Computed values

We ran r2SCAN+rVV10 on the etch step (*O)3SiF + Cl2(g) → (*O)2SiClF + *OCl (Cl2 breaking the Si-O back bond) on (101)-oriented α-cristobalite SiO2 with 4.9 single surface silanol groups per square nanometer (1.63 nm² cell) and found that its Si-Cl distance at the transition state (a bond that the reaction forms) is 2.16 Å, its O-Cl distance at the transition state (a bond that the reaction forms) is 2.11 Å, its TS bond distance of the Cl–Cl bond cleaved in the reaction is 2.71 Å, its silicon–oxygen separation in the transition state for the bond that breaks is 1.86 Å and its TS imag. freq. (lower limit) is 356 1/cm.